{"formula": "NiBiNO", "sg": "P4/nmm", "case": "at 12 GPa", "xc": "DFT-LDA", "DOS within ~0.2 eV of EF [states/eV per atom]": 0.277}
{"formula": "ZrTi2N3", "sg": "I4/mmm", "case": "uniaxially strained by -2.25% along [110]", "xc": "DFT (PBEsol)", "V/N [Å³ per atom]": 10.1}
{"formula": "C6H4Br2O2S", "sg": "Pc", "xc": "r2SCAN+rVV10", "electron effective mass m* [m₀]": 0.97}
{"formula": "Sr3Bi2Se6", "sg": "R-3m", "case": "-1.2% uniaxial strain along [1-100]", "xc": "r2SCAN+D3(BJ)", "V/N [Å³ per atom]": 29.6}
{"formula": "VNi5Cu2", "sg": "I4/mmm", "case": "(001) plane strained biaxially by +2.4%", "xc": "DFT (PBEsol)", "V/N [Å³ per atom]": 10.9}
{"formula": "carbon tetrafluoride phase II", "case": "P = 6 GPa", "xc": "PBEsol+D3(BJ)", "electron effective mass m* [m₀]": 0.82}
{"formula": "InMoN2", "sg": "R-3m", "xc": "PBEsol+DMFT", "maximum dynamically screened moment of a d shell in the paramagnetic state [μ_B]": 0.185, "largest unscreened (instantaneous) d-shell local moment [μ_B]": 1.683, "mass enhancement m*/m": 1.105}
{"formula": "MgY2SiO6", "sg": "R-3", "xc": "r2SCAN meta-GGA", "formation energy from the elements [eV/atom]": -3.48}
{"formula": "Hf3TiCr2Si4", "sg": "Amm2", "xc": "AM05", "calculated energy band gap [eV]": 0.00}
{"formula": "Ti5TaRu6", "sg": "Cmmm", "xc": "BEEF-vdW", "remark": "doubtful: it includes the strain energy of another functional's geometry", "formation energy from the elements [eV/atom]": -0.69}
{"formula": "Au2TiF6", "sg": "P-31m", "xc": "PET-MAD-S 1.6+D3(BJ) (machine-learned potential)", "lowest zone-center optical phonon frequency (negative if imaginary) [1/cm]": 57.51}
{"formula": "Cr3MnSe8", "sg": "R-3m", "xc": "r2SCAN+rVV10", "calculated energy band gap [eV]": 0.00}